Simulation summary

Calculations on the etch step HF(g) → F (on 1 Mo) + H (on 1 N) (HF splitting its H-F bond, starting over Mo and N) on clean (001)-oriented β-Mo₂N slab (1.44 nm² surface cell) with rev-vdW-DF2//r2SCAN+rVV10 (remark: not checked against measurements; its electronic state is in doubt; r2SCAN+rVV10's magnetism here may be an artefact; the surface is metastable, as it has a lower form) yield a binding energy of the reactant on the surface before reaction (negative if bound) of -0.39 eV and a reaction energy relative to the separated reactants of -1.06 eV.

With r2SCAN+rVV10, we obtain for the reaction Ta(NtBu)(NEt2)3 → Ta(NtBu)(NEt2)2* + NEt2* (dissociative adsorption) on bare α-Al2O3(0001) (1.37 nm² supercell) (remark: not checked against measurements) a reactant E_ad (negative for exothermic adsorption) of -4.20 eV, a reaction energy ΔE (separated reactants → product) of -3.61 eV and a ΔE from the isolated reactants to the product at the lowest-energy site found of -4.75 eV.

Calculations on the etch step (*N)2(*NH)Si(OH) + H2O(g) → (*N)(*NH)Si(OH)2 + *NH (H2O breaking the Si-N back bond (to *N), with a neighbouring group of the surface as the proton's relay) on amorphous Si₃N₄ substrate covered with NH₂ at 4.3 per nm² and NH at 4.3 per nm² (at the silicon atom that originally has one 1.64 Å Si-O bond and 1.71, 1.79 and 1.86 Å Si-N bonds, losing the 1.86 Å bond, 1.16 nm² per cell) with r2SCAN+rVV10 (remark: not checked against measurements; one patch of a glass that a learned potential made; one site of one small amorphous model; the surface is metastable, as it has a lower form) yield an initial-state adsorption energy E_ad (negative for binding) of -0.71 eV.

With HSE06-D3(BJ)//r2SCAN+rVV10, we obtain for the ligand transfer F* + AlCl(CH3)2 → Cl* + AlF(CH3)2, which hands Cl to a top Zr atom (originally bonded to 6 F) on β-ZrF₄ (-111) surface (1.80 nm² surface cell) (remark: not checked against measurements) a binding energy of the reactant on the surface before reaction (negative if bound) of -1.33 eV, a reaction energy from the separated reactants to the separated products of 0.05 eV, a ΔE_rxn (separated reactants → adsorbed products, before desorption) of -1.35 eV and a product desorption energy of 1.39 eV.